BaK₂S₂ in P3̄m1 was studied in MACE-MPA-0 (machine-learned potential), where its lowest optical phonon at the zone centre (negative if imaginary) equals 77.40 cm⁻¹.

Within SCAN, NaAlTe₂ in I4/mcm (+3% uniaxial strain along [100]) is found to have a mean electron effective mass of 0.31 electron masses.

Within PBEsol, LaTaO₄ in I4̄m2 (-0.5% uniaxial strain along [110]) is found to have a mean transverse strain of 0.208 %.

ordered In₀.₅Ga₀.₅N in P4̄m2 (-3% biaxial strain in the (001) plane, other dimensions held) was studied in GFN1-xTB (tight binding), where its lowest optical phonon at the zone centre (negative if imaginary) equals 98.97 cm⁻¹.

Within GW (G0W0 from PBEsol), Na₂Be₃S₄ in P6̄m2 (+2.4% biaxial strain in the (0001) plane) is found to have a calculated smallest direct gap of 4.163 eV.

Within PBE, NbAsI in Cm (-1.5% uniaxial strain along [100]) is found to have a longest distance from Nb to its first shell of neighbours of 3.141 Å and a mean transverse strain of 0.986 %.

FePt₂Ni₅ in P4/mmm (-0.75% biaxial strain in the (001) plane) was studied in PBEsol, where its density of states within about 0.2 eV of the Fermi level equals 1.265 states/eV per atom, its spin polarisation near the Fermi level equals -55.43 %, its largest spin moment on one atom equals 2.864 μB, its energy relative to the unstrained cell equals 1.188 meV/atom and its mean in-plane stress, positive in tension equals -2.191 GPa.

V₂NbN₃ in P6̄ was studied in SevenNet-0 (machine-learned potential), where its volume equals 10 Å³ per atom.

PbRu₃O₈ in Cmmm (-0.5% biaxial strain in the (001) plane) was studied in LDA, where its volume equals 11 Å³ per atom.

Within PBEsol, HfTa₂TiSi₄ in Pmmm (at 15 GPa) is found to have a lattice constant a of 3.526 Å, a lattice constant b of 4.371 Å, a lattice constant c of 7.422 Å, a density of 10.17 g/cm³, a mean distance to the nearest neighbour of 2.541 Å and a shortest distance from Ta to its first shell of neighbours of 2.541 Å.

Re₃B in Cmcm (-1.6% uniaxial strain along [100]) was studied in PET-OMat-S (machine-learned potential), where its energy relative to the unstrained cell equals 3.481 meV/atom and its uniaxial stress, positive in tension equals -5.637 GPa.

A sheet of BO2N (+1% uniaxial strain in its plane, at right angles to a shortest lattice vector) was studied in PBEsol (remark: doubtful), where its ionization potential equals 7.5 eV.

CdSn₂Se₂Te in Imm2 was studied in MACE-MPA-0 (machine-learned potential) (remark: without LO-TO splitting), where its highest zone-center phonon frequency equals 128 cm⁻¹.

Within PET-OMat-S (machine-learned potential), Pt₂Ni₂GeSi₃ in Pm (-1% uniaxial strain along [100]) is found to have a volume of 14 Å³ per atom.

Mo3ReS8 in P-6m2 (+3% biaxial strain in the (0001) plane) was studied in HSE03, where its largest spin moment on one atom equals 0.579 μB.

HfZr3S8 in P-4m2 was studied in B3LYP, where its calculated smallest direct gap equals 2.083 eV.

Within PBE, ordered Sn₀.₂₅Ge₀.₆₂₅Si₀.₁₂₅ in Pm is found to have a volume of 26 Å³ per atom.

NaBi in P4/mmm was studied in PBE, where its bulk modulus equals 29 GPa.

B20 CoSi in P2₁3 was studied in GFN1-xTB (tight binding), where its volume equals 11 Å³ per atom.

Pd3As in I-4 (+1% biaxial strain in the (001) plane) was studied in r²SCAN, where its density of states within about 0.4 eV of the Fermi level equals 0.415 states/eV per atom, its energy relative to the unstrained cell equals 1.022 meV/atom and its mean in-plane stress, positive in tension equals 1.138 GPa.

Within PBE+D3(BJ), Al5P4As in Imm2 (-2% uniaxial strain along [100]) is found to have a mean electron effective mass of 0.33 electron masses.

A freestanding sheet of ordered MoS₀.₅Se₁.₅ (+3.2% uniaxial strain along a shortest lattice vector, other dimensions held) was studied in PBEsol, where its calculated band gap equals 1.5 eV.

CdSn₃O₄ in P4mm was studied in PBEsol, where its hole mass (harmonic mean over directions) equals 0.865 m_e.

A freestanding sheet of GaSBr was studied in PBEsol, where its lowest optical phonon at the zone centre (negative if imaginary) equals 45.75 cm⁻¹.